Computed values

When C on Al's site next to interstitial H in α-Al2O3 (R-3c) (in its lowest form at each charge) is calculated with DFT-r2SCAN (remark: not checked against measurements), the relaxation volume (charge 0) is 1.9 Å³, the slope of the formation energy with tensile biaxial strain in the (001) plane (charge 0) is 144 meV/% and the slope of the formation energy with tensile strain under uniaxial stress along [100] (charge 0) is 51 meV/%.

When an Ag substitutional in Ge (lowest-energy structure taken separately for each charge) is calculated with DD-r²SCAN (remark: the spin is unsure), the relaxation volume (charge -1, Fermi level at the valence band top) is 5.4 Å³, the relaxation volume (charge -1, Fermi level at the conduction band bottom) is -2.3 Å³, the slope of the formation energy with tensile biaxial strain in the (001) plane (charge -1, Fermi level at the valence band top, minimum over orientations) is -161 meV/%, the slope of the formation energy with tensile biaxial strain in the (001) plane (charge -1, Fermi level at the valence band top, maximum over orientations) is 32 meV/%, the slope of the formation energy with tensile strain under uniaxial stress along [110] (charge -1, Fermi level at the valence band top, minimum over orientations) is -79 meV/% and the slope of the formation energy with tensile strain under uniaxial stress along [110] (charge -1, Fermi level at the valence band top, maximum over orientations) is 16 meV/%.

We ran DFT-r2SCAN on Ge on Si's site next to interstitial H in α-quartz SiO2 (P3221) (in its lowest form at each charge) (remark: not checked against measurements) and found that its relaxation volume (charge +1, Fermi level at the valence band top) is 1.3 Å³, its relaxation volume (charge +1, Fermi level at the conduction band bottom) is 16.2 Å³, its slope of the formation energy with tensile biaxial strain in the (001) plane (charge +1, Fermi level at the valence band top) is 1 meV/%, its slope of the formation energy with tensile strain under uniaxial stress along [100] (charge +1, Fermi level at the valence band top, minimum over orientations) is -18 meV/% and its slope of the formation energy with tensile strain under uniaxial stress along [100] (charge +1, Fermi level at the valence band top, maximum over orientations) is 12 meV/%.

We ran DFT-r2SCAN on B on Al's site next to Y on Al's site in wurtzite AlN (P63mc) (in its lowest form at each charge) (remark: not checked against measurements) and found that its relaxation volume (charge 0) is 5.9 Å³, its slope of the formation energy with tensile biaxial strain in the (001) plane (charge 0) is -252 meV/%, its slope of the formation energy with tensile strain under uniaxial stress along [100] (charge 0, minimum over orientations) is -139 meV/% and its slope of the formation energy with tensile strain under uniaxial stress along [100] (charge 0, maximum over orientations) is 7 meV/%.

When a Cd dopant on a Ga site adjacent to interstitial Ga in GaN (lowest-energy structure taken separately for each charge) is calculated with DFT-r2SCAN (remark: not checked against measurements), the relaxation volume (charge +2, Fermi level at the valence band top) is 21.9 Å³, the relaxation volume (charge +2, Fermi level at the conduction band bottom) is 33.4 Å³, the slope of the formation energy with tensile biaxial strain in the (001) plane (charge +2, Fermi level at the valence band top) is -396 meV/%, the slope of the formation energy with tensile strain under uniaxial stress along [100] (charge +2, Fermi level at the valence band top, minimum over orientations) is -140 meV/% and the slope of the formation energy with tensile strain under uniaxial stress along [100] (charge +2, Fermi level at the valence band top, maximum over orientations) is -122 meV/%.

When a P dopant on a Te site adjacent to a Zn-site vacancy in ZnTe (lowest-energy structure taken separately for each charge) is calculated with DFT-r2SCAN (remark: the pair may not be bound; not checked against measurements), the relaxation volume (charge -3, Fermi level at the valence band top) is -30.9 Å³, the relaxation volume (charge -3, Fermi level at the conduction band bottom) is -79.5 Å³, the slope of the formation energy with tensile biaxial strain in the (001) plane (charge -3, Fermi level at the valence band top) is 88 meV/%, the slope of the formation energy with tensile strain under uniaxial stress along [110] (charge -3, Fermi level at the valence band top, minimum over orientations) is 40 meV/% and the slope of the formation energy with tensile strain under uniaxial stress along [110] (charge -3, Fermi level at the valence band top, maximum over orientations) is 47 meV/%.

When Ga on the As site adjacent to H in an interstitial position in GaAs (lowest-energy structure taken separately for each charge) is calculated with DD-r²SCAN (remark: the spin is unsure), the relaxation volume (charge +1, Fermi level at the valence band top) is 14.6 Å³, the relaxation volume (charge +1, Fermi level at the conduction band bottom) is 32.7 Å³, the slope of the formation energy with tensile biaxial strain in the (001) plane (charge +1, Fermi level at the valence band top, minimum over orientations) is -84 meV/%, the slope of the formation energy with tensile biaxial strain in the (001) plane (charge +1, Fermi level at the valence band top, maximum over orientations) is -66 meV/%, the slope of the formation energy with tensile strain under uniaxial stress along [110] (charge +1, Fermi level at the valence band top, minimum over orientations) is -78 meV/% and the slope of the formation energy with tensile strain under uniaxial stress along [110] (charge +1, Fermi level at the valence band top, maximum over orientations) is 13 meV/%.

When Ta in an interstitial position in monoclinic HfO$_{2}$ (#14) (lowest-energy structure taken separately for each charge) is calculated with DD-r²SCAN (remark: not checked against measurements), the relaxation volume (charge -1, Fermi level at the valence band top) is 16.7 Å³, the relaxation volume (charge -1, Fermi level at the conduction band bottom) is 15.5 Å³, the slope of the formation energy with tensile biaxial strain in the (001) plane (charge -1, Fermi level at the valence band top) is -318 meV/% and the slope of the formation energy with tensile strain under uniaxial stress along [100] (charge -1, Fermi level at the valence band top) is -200 meV/%.

When a Ga substitutional adjacent to a S substitutional in Si (lowest-energy structure taken separately for each charge) is calculated with DD-r²SCAN, the relaxation volume (charge +1, Fermi level at the valence band top) is 2.5 Å³, the relaxation volume (charge +1, Fermi level at the conduction band bottom) is -0.2 Å³, the slope of the formation energy with tensile biaxial strain in the (001) plane (charge +1, Fermi level at the valence band top) is -20 meV/%, the slope of the formation energy with tensile strain under uniaxial stress along [110] (charge +1, Fermi level at the valence band top, minimum over orientations) is -12 meV/% and the slope of the formation energy with tensile strain under uniaxial stress along [110] (charge +1, Fermi level at the valence band top, maximum over orientations) is -7 meV/%.

When Al on Ge's site next to Ga on Ge's site in rutile GeO2 (P42/mnm) (in its lowest form at each charge) is calculated with DD-r²SCAN (remark: not checked against measurements), the relaxation volume (charge 0) is 4.4 Å³.

When a Ca dopant on a Zr site adjacent to a Cl dopant on an O site in monoclinic ZrO$_{2}$ (#14) (lowest-energy structure taken separately for each charge) is calculated with DFT-r2SCAN (remark: not checked against measurements), the relaxation volume (charge -1, Fermi level at the valence band top) is 9.9 Å³, the relaxation volume (charge -1, Fermi level at the conduction band bottom) is 9.7 Å³, the slope of the formation energy with tensile biaxial strain in the (001) plane (charge -1, Fermi level at the valence band top) is -392 meV/% and the slope of the formation energy with tensile strain under uniaxial stress along [100] (charge -1, Fermi level at the valence band top) is -84 meV/%.

We ran DFT-PBEsol on a Ca dopant on a Sc site adjacent to a Sc-site vacancy in cubic Sc$_{2}$O$_{3}$ (#206) (at the energy minimum of the migration path) (remark: the pair may not be bound; a rival form or path lies close; not checked against measurements) and found that its relaxation volume (charge -4, Fermi level at the valence band top) is 19.3 Å³ and its relaxation volume (charge -4, Fermi level at the conduction band bottom) is 15.4 Å³.

When a Cd dopant on a Be site adjacent to a Be-site vacancy in wurtzite BeO (#186) (at the energy minimum of the migration path) is calculated with DFT-r2SCAN (remark: a rival form or path lies close; not checked against measurements), the relaxation volume (charge -2, Fermi level at the valence band top) is 19.8 Å³ and the relaxation volume (charge -2, Fermi level at the conduction band bottom) is 4.0 Å³.

We ran DFT-HSE06 on In on the P site in InP (lowest-energy structure taken separately for each charge) and found that its relaxation volume (charge +1, Fermi level at the valence band top) is 21.0 Å³, its relaxation volume (charge +1, Fermi level at the conduction band bottom) is 35.1 Å³, its slope of the formation energy with tensile biaxial strain in the (001) plane (charge +1, Fermi level at the valence band top) is -84 meV/% and its slope of the formation energy with tensile strain under uniaxial stress along [110] (charge +1, Fermi level at the valence band top) is -42 meV/%.

When Be on C's site next to S on C's site in C (Fd-3m) (in its lowest form at each charge) is calculated with DFT-HSE06, the relaxation volume (charge 0) is 10.1 Å³, the slope of the formation energy with tensile biaxial strain in the (001) plane (charge 0) is -521 meV/%, the slope of the formation energy with tensile strain under uniaxial stress along [110] (charge 0, minimum over orientations) is -287 meV/% and the slope of the formation energy with tensile strain under uniaxial stress along [110] (charge 0, maximum over orientations) is -229 meV/%.

When a C dopant on an O site adjacent to a Ti dopant on a Hf site in ordered Hf$_{0.5}$Zr$_{0.5}$O$_{2}$ (#7) (chemically ordered alloy, most stable configuration at every charge state) is calculated with DFT-HSE06 (remark: not checked against measurements), the relaxation volume (charge +2, Fermi level at the valence band top) is 0.0 Å³, the relaxation volume (charge +2, Fermi level at the conduction band bottom) is 3.5 Å³, the slope of the formation energy with tensile biaxial strain in the (001) plane (charge +2, Fermi level at the valence band top) is 2 meV/% and the slope of the formation energy with tensile strain under uniaxial stress along [100] (charge +2, Fermi level at the valence band top) is 10 meV/%.